wurtzite ZnO in P63mc, No. 186, +2% strain applied along the [11-20] axis; r²SCAN; strain averaged over the two transverse directions: -0.758 %